Al4TeSe2S, 2D form by PBEsol (remark: without LO-TO splitting) => highest zone-center phonon frequency 455 cm-1
NaBi2 (Fd-3m) by PET-OMat-S (machine-learned potential) (remark: without LO-TO splitting) => highest zone-center phonon frequency 82 cm-1
HfTiN2 (C2/m), +4.5% (100) biaxial strain by PBEsol => volume 11 Å³/atom
HfZr2GeO8 (Cm) by revPBE => calculated band gap 3.5 eV
NaMgSb (P4/nmm), -3.6% (001) biaxial strain by GW (G0W0 from LDA) => calculated band gap 1.5 eV
CdZn5S6 (P3m1) by PBEsol+U => hole mass (harmonic mean over directions) 0.593 m_e
PdNiSi2 (P21/m), +2% biaxial strain in the (001) plane, other dimensions held by PBE => calculated band gap 0.0 eV
AgInPt3O8 (R3m) by MACE-MPA-0+D3(BJ) (machine-learned potential) => elastic constant C44 17.15 GPa, Poisson's ratio (Hill average) 0.383, longitudinal speed of sound in a polycrystal 4.156 km/s, transverse speed of sound in a polycrystal 1.810 km/s, elastic Debye temperature 259.6 K